| Formula | Symmetry | Theory | Correction by AFQMC to the cohesive energy [eV per atom] |
|---|---|---|---|
| rhombohedral BaCdPF | R-3m | AFQMC on cohesion (against r²SCAN) | -0.07 |
| LiBeAlO3 | R3m | AFQMC on cohesion (against r²SCAN) | -0.03 |